| Compound | Space group | Case | Functional | Remark | Result |
|---|---|---|---|---|---|
| Mg3RhAg2 | P-3m1 | neutral point defect V_Rh, periodic cell with 48 atoms | r²SCAN | - | density of states within about 0.4 eV of the Fermi level 0.315 states/eV per atom |
| Sc3ZrO6 | P2_1/m | neutral point defect V_Sc (site 1 of 3), periodic cell with 40 atoms | LDA | - | density of states within about 0.4 eV of the Fermi level 0.058 states/eV per atom |
| Ba2AuSb | P4/mmm | point defect Sr_Ba, 1/16 substitution | r²SCAN | - | density of states within about 0.4 eV of the Fermi level 0.321 states/eV per atom |
| Y2CoPtC | P4/mmm | - | r²SCAN | - | density of states within about 0.4 eV of the Fermi level 0.453 states/eV per atom |
| 6R-TaSe2 | - | point defect Ba_Ta (site 2 of 2), 1/8 substitution | r2SCAN+SOC | - | density of states within about 0.4 eV of the Fermi level 0.463 states/eV per atom |
| D022 VAl3 | - | point defect Zn_Al (site 2 of 2), 1/27 substitution | LDA | - | density of states within about 0.4 eV of the Fermi level 0.334 states/eV per atom |
| HfTa7C8 | P2/m | neutral point defect Hf_Ta (site 1 of 5), periodic cell with 32 atoms | HSE | - | density of states within about 0.4 eV of the Fermi level 0.249 states/eV per atom |
| Ti3Rh2Au | P4/mmm | point defect Mn_Ti (next to 8 Rh and 4 Ti), 1/12 substitution | HSE03 | - | density of states within about 0.4 eV of the Fermi level 0.514 states/eV per atom; spin polarisation near the Fermi level 19.56 %; net spin moment of the cell 13.9 μB; largest spin moment on one atom 4.300 μB |
| Ta3Nb2C2N3 | P3m1 | neutral point defect V_N (next to 6 Ta), periodic cell with 40 atoms | r²SCAN | - | density of states within about 0.4 eV of the Fermi level 0.421 states/eV per atom |
| HfTiIr2Co2Zn2 | P-4m2 | point defect Mg_Ti, 1/4 substitution | HSE | - | density of states within about 0.4 eV of the Fermi level 0.198 states/eV per atom |
| Mo | Im-3m | point defect Na_Mo, 1/32 substitution | LDA | doubtful | density of states within about 0.4 eV of the Fermi level 0.586 states/eV per atom |
| La2Pd5Ge2 | P4/mmm | - | HSEsol | - | density of states within about 0.4 eV of the Fermi level 0.376 states/eV per atom |
| LaPdNi4 | Cmmm | neutral point defect V_Ni (11-fold site), periodic cell with 36 atoms | r2SCAN+rVV10 | - | density of states within about 0.4 eV of the Fermi level 0.884 states/eV per atom; spin polarisation near the Fermi level -55.84 %; net spin moment of the cell 9.673 μB; largest spin moment on one atom 0.559 μB |
| LaHfAu2Ga2 | Amm2 | neutral Hf-on-Ga antisite, 24-atom cell | AM05 | - | density of states within about 0.4 eV of the Fermi level 0.631 states/eV per atom |
| Nb4MoCN4 | P3m1 | - | LAK | - | density of states within about 0.4 eV of the Fermi level 0.155 states/eV per atom |
| MgScIrNi | F-43m | point defect Au_Ir, 1/8 substitution | GGA-PBEsol | - | density of states within about 0.4 eV of the Fermi level 0.469 states/eV per atom |